Computed values

gaseous Co(acac)2⁻, triplet, anion of: bis(acetylacetonato)cobalt
functional: B2GP-PLYP-D3(BJ)//ωB97X-D3(BJ)
remark: the singlet is spin-contaminated, so the true gap may differ much; a ground state's spin is unsure; spin-contaminated; an electronic state is unsure
electronic energy of the singlet relative to the triplet: -1.13 eV

gaseous NiCl(NH2), name: amidochloronickel
functional: ωB97M-V//ωB97X-D3(BJ)
remark: the singlet is spin-contaminated, so the true gap is probably about twice this
electronic energy of the singlet relative to the triplet: 0.51 eV

gaseous Ta(NEt2)2⁻, triplet, anion of: bis(diethylamido)tantalum
functional: B2GP-PLYP-D3(BJ)//ωB97X-D3(BJ)
remark: the singlet is spin-contaminated, so the true gap is probably about twice this; a ground state's spin is unsure; spin-contaminated
electronic energy of the singlet relative to the triplet: 0.06 eV

gaseous NCl2⁻, triplet, in loosely held pieces, anion of: nitrogen dichloride
functional: B2GP-PLYP-D3(BJ)//ωB97X-D3(BJ)
electronic energy of the singlet relative to the triplet: 0.31 eV

gaseous MnO2Cl, name: chlorodioxomanganese
functional: ωB97M-V//ωB97X-D3(BJ)
remark: the singlet is spin-contaminated, so the true gap is probably about twice this; a ground state's spin is unsure
electronic energy of the singlet relative to the triplet: 0.30 eV

gaseous IrOBr2⁻, triplet, anion of: dibromooxoiridium
functional: ωB97M-V//ωB97X-D3(BJ)
remark: the singlet is spin-contaminated, so the true gap is probably about twice this
electronic energy of the singlet relative to the triplet: 0.16 eV

gaseous RuHCl2⁺, triplet, cation of: dichlorohydridoruthenium
functional: B2GP-PLYP-D3(BJ)//ωB97X-D3(BJ)
remark: the singlet is spin-contaminated, so the true gap is probably about twice this
electronic energy of the singlet relative to the triplet: 0.25 eV

gaseous PdF4, name: palladium tetrafluoride
functional: PBE0-D3(BJ)//ωB97X-D3(BJ)
remark: the singlet is spin-contaminated, so the true gap is probably about twice this
electronic energy of the singlet relative to the triplet: 0.16 eV

gaseous Mo(O)H2, name: dihydridooxomolybdenum
functional: r²SCAN-D4//ωB97X-D3(BJ)
remark: the singlet is spin-contaminated, so the true gap is probably about twice this
electronic energy of the singlet relative to the triplet: 0.23 eV

gaseous RhO(OH)2⁺, triplet, cation of: dihydroxooxorhodium
functional: B2GP-PLYP-D3(BJ)//ωB97X-D3(BJ)
remark: the singlet is spin-contaminated, so the true gap is probably about twice this; a ground state's spin is unsure
electronic energy of the singlet relative to the triplet: 0.10 eV

gaseous W(OMe)2, name: dimethoxotungsten
functional: r²SCAN-D4//ωB97X-D3(BJ)
remark: the singlet is spin-contaminated, so the true gap is probably about twice this; a ground state's spin is unsure
electronic energy of the singlet relative to the triplet: -0.12 eV

gaseous MoO2H⁻, triplet, anion of: hydridodioxomolybdenum
functional: ωB97M-V//ωB97X-D3(BJ)
remark: the singlet is spin-contaminated, so the true gap is probably about twice this
electronic energy of the singlet relative to the triplet: 0.23 eV

gaseous RhI2⁻, triplet, anion of: rhodium diiodide
functional: B2GP-PLYP-D3(BJ)//ωB97X-D3(BJ)
remark: the singlet is spin-contaminated, so the true gap is probably about twice this
electronic energy of the singlet relative to the triplet: 0.45 eV

gaseous Te(CF3)⁺, triplet, cation of: (trifluoromethyl)tellurium
functional: ωB97M-V//ωB97X-D3(BJ)
remark: the singlet is spin-contaminated, so the true gap is probably about twice this
electronic energy of the singlet relative to the triplet: 0.34 eV

gaseous PdOBr⁺, triplet, cation of: bromooxopalladium
functional: PBE0-D3(BJ)//ωB97X-D3(BJ)
remark: the singlet is spin-contaminated, so the true gap may differ much; a ground state's spin is unsure
electronic energy of the singlet relative to the triplet: 0.27 eV

gaseous ZrF⁺, triplet, cation of: zirconium monofluoride
functional: ωB97M-V//ωB97X-D3(BJ)
remark: the singlet is spin-contaminated, so the true gap is probably about twice this
electronic energy of the singlet relative to the triplet: 0.16 eV

gaseous MoCl3(OtBu), name: (tert-butoxo)trichloromolybdenum
functional: B2GP-PLYP-D3(BJ)//ωB97X-D3(BJ)
remark: the singlet is spin-contaminated, so the true gap is probably about twice this
electronic energy of the singlet relative to the triplet: 0.35 eV

gaseous N(OH), name: hydroxonitrogen
functional: PBE0-D3(BJ)//ωB97X-D3(BJ)
remark: the singlet is spin-contaminated, so the true gap may differ much
electronic energy of the singlet relative to the triplet: 0.37 eV

gaseous Ir(NH3)⁺, triplet, cation of: ammineiridium
functional: ωB97M-V//ωB97X-D3(BJ)
remark: the singlet is spin-contaminated, so the true gap is probably about twice this
electronic energy of the singlet relative to the triplet: 0.23 eV

gaseous Nb(NMe2)2⁺, triplet, cation of: bis(dimethylamido)niobium
functional: B2GP-PLYP-D3(BJ)//ωB97X-D3(BJ)
remark: the singlet is spin-contaminated, so the true gap is probably about twice this
electronic energy of the singlet relative to the triplet: 0.24 eV

gaseous VOCl, name: chlorooxovanadium
functional: ωB97M-V//ωB97X-D3(BJ)
remark: the singlet is spin-contaminated, so the true gap is probably about twice this
electronic energy of the singlet relative to the triplet: 0.42 eV

gaseous Mo(iPrCp)H2⁺, triplet, rearranged, cation of: dihydrido(isopropylcyclopentadienyl)molybdenum
functional: r²SCAN-D4//ωB97X-D3(BJ)
electronic energy of the singlet relative to the triplet: 0.17 eV
electronic energy of the quintet relative to the triplet: 0.31 eV

gaseous Ru(allyl)Br, name: (allyl)bromoruthenium
functional: ωB97M-V//ωB97X-D3(BJ)
remark: the singlet is spin-contaminated, so the true gap is probably about twice this
electronic energy of the singlet relative to the triplet: 0.32 eV

gaseous VCl3(NMe2)⁻, triplet, anion of: trichloro(dimethylamido)vanadium
functional: r²SCAN-D4//ωB97X-D3(BJ)
remark: the singlet is spin-contaminated, so the true gap is probably about twice this
electronic energy of the singlet relative to the triplet: 0.61 eV

gaseous Nb(NtBu)H, name: (tert-butylimido)hydridoniobium
functional: r²SCAN-D4//ωB97X-D3(BJ)
remark: the singlet is spin-contaminated, so the true gap is probably about twice this
electronic energy of the singlet relative to the triplet: 0.21 eV

gaseous TiMe3⁻, triplet, anion of: trimethyltitanium
functional: ωB97M-V//ωB97X-D3(BJ)
remark: the singlet is spin-contaminated, so the true gap may differ much; a ground state's spin is unsure
electronic energy of the singlet relative to the triplet: 0.14 eV

gaseous AuI2⁺, triplet, cation of: gold diiodide
functional: PBE0-D3(BJ)//ωB97X-D3(BJ)
remark: the singlet is spin-contaminated, so the true gap is probably about twice this; a ground state's spin is unsure
electronic energy of the singlet relative to the triplet: 0.05 eV

gaseous IrBr2⁻, triplet, anion of: iridium dibromide
functional: r²SCAN-D4//ωB97X-D3(BJ)
remark: the singlet is spin-contaminated, so the true gap is probably about twice this
electronic energy of the singlet relative to the triplet: 0.43 eV

gaseous VOBr2⁻, triplet, anion of: dibromooxovanadium
functional: r²SCAN-D4//ωB97X-D3(BJ)
remark: the singlet is spin-contaminated, so the true gap is probably about twice this
electronic energy of the singlet relative to the triplet: 0.21 eV

gaseous As(NH2), name: amidoarsenic
functional: PBE0-D3(BJ)//ωB97X-D3(BJ)
remark: the singlet is spin-contaminated, so the true gap may differ much; a ground state's spin is unsure
electronic energy of the singlet relative to the triplet: 0.13 eV

gaseous TaH3, name: tantalum trihydride
functional: B2GP-PLYP-D3(BJ)//ωB97X-D3(BJ)
remark: the singlet is spin-contaminated, so the true gap is probably about twice this
electronic energy of the singlet relative to the triplet: 0.21 eV

gaseous SnI⁻, triplet, anion of: tin monoiodide
functional: B2GP-PLYP-D3(BJ)//ωB97X-D3(BJ)
remark: the singlet is spin-contaminated, so the true gap is probably about twice this
electronic energy of the singlet relative to the triplet: 0.24 eV